First-principles data

| Crystal | Space group | System | Method | Remark | Minimum eigenvalue of ΔPij = Pij(saddle) − ⟨Pij(ground state)⟩, averaged over orientations, P being the elastic dipole tensor (positive for expansion) [eV] | Intermediate principal value of the saddle-point elastic dipole tensor relative to the orientation-averaged ground state (positive = expansive) [eV] | Maximum eigenvalue of the elastic dipole difference P_saddle − ⟨Pgs⟩, with ⟨ ⟩ the average over orientations (positive = expansive) [eV] |
|---|---|---|---|---|---|---|---|
| rutile GeO2 | P42/mnm | Co migration by the interstitial mechanism, path: the lowest for long-range travel along one line, charge +3 | DFT (PBEsol) | a change of spin could lower the barrier; a rival form or path lies close; not checked against measurements | -19.5 | 5.4 | 29.2 |